Simulation summary

We ran HSE06 on NaIn2PaBr8 (P2/m) and found that its computed band gap is 1.32 eV. When trigonal Ba₃P₂O₂S₆ (P3̄m1, trigonal) is calculated with GW (G₀W₀@r2SCAN), the computed band gap is 3.99 eV. We ran HSE06 on triclinic C₁₆H₁₁N₃O₂ (P1̄, triclinic) and found that its computed band gap is 2.04 eV. When monoclinic Zn₂CuF₈ (C2/m, monoclinic) is calculated with HSE06, the computed band gap is 0.00 eV. We ran HSE06 on monoclinic Ba₅PBr₅ (C2/m, monoclinic) and found that its computed band gap is 0.00 eV. When triclinic C₁₅H₈BrNS₂ (P1̄, triclinic) is calculated with HSE06, the computed band gap is 2.84 eV. We ran HSE06 on rhombohedral ScLaSe₂ (R3m, rhombohedral) and found that its computed band gap is 0.00 eV. We ran r2SCAN+U on cubic PuMnF₆ (Fm3̄m, cubic) and found that its computed band gap is 1.06 eV.